Computed values

Ca₂SnN₂ [No. 135] / r²SCAN / formation energy from the elements: -0.82 eV/atom
CaMg₃Cu [No. 62] / r²SCAN / formation energy from the elements: -0.09 eV/atom
SrLaAl3O7 [Cmm2] / r²SCAN / formation energy from the elements: -3.44 eV/atom
Ca₂Ag₂Al [No. 71] / r²SCAN / formation energy from the elements: -0.34 eV/atom
TiNb₂B₄ [No. 71] / r²SCAN / formation energy from the elements: -0.95 eV/atom
Zr5Pb3As [P63/mcm] / r²SCAN / formation energy from the elements: -0.66 eV/atom
La₈Ir₂₄Ga₁₅Bi [No. 35] / r²SCAN / formation energy from the elements: -0.70 eV/atom
VNi6Ge [P4/mmm] / r²SCAN / formation energy from the elements: -0.18 eV/atom
Pb₇CdAl₁₆Te₃₂ [No. 97] / HSEsol / formation energy from the elements: -0.51 eV/atom
Tl₇AgS₈O₂₄F₈ [No. 8] / HSE06 / formation energy from the elements: -1.48 eV/atom
Y₂₄Cu₇NiO₄₈ [No. 2] / r²SCAN+U / formation energy from the elements: -3.13 eV/atom
NbSe (niobium monoselenide) [No. 225], non-spin-polarized / r²SCAN / formation energy from the elements: -0.16 eV/atom
Tl₂ZrTe₃ [No. 11] / r²SCAN+rVV10 / formation energy from the elements: -0.71 eV/atom
TcIr [No. 187] / r²SCAN / formation energy from the elements: -0.23 eV/atom
In₃₆ReTe₁₇Se₁₈ [No. 156] / r²SCAN+rVV10 / formation energy from the elements: -0.45 eV/atom
Pb23ZnO24 [Amm2] / HSE06+D3 / formation energy from the elements: -1.05 eV/atom
Sc₃₂ZnSb₃₁ [No. 229], non-spin-polarized / r²SCAN / formation energy from the elements: -0.67 eV/atom
Ba2AuZn3 [Cm] / r²SCAN / formation energy from the elements: -0.37 eV/atom
Sr₂PtGa₃ [No. 187] / r²SCAN / formation energy from the elements: -0.74 eV/atom
Sr₁₆RuV₇O₃₂ [No. 12] / r²SCAN+U / formation energy from the elements: -2.94 eV/atom
AgZnGaTe₃ [No. 122] / HSE06 / formation energy from the elements: -0.47 eV/atom
Ba3Ti3O8 [Cmcm] / r²SCAN / formation energy from the elements: -3.25 eV/atom
Pr₂₄Mg₇Pd [No. 123], non-spin-polarized / r²SCAN / formation energy from the elements: -0.04 eV/atom
Al₇₂PoO₇₁N₂₄ [No. 8] / r²SCAN / formation energy from the elements: -2.70 eV/atom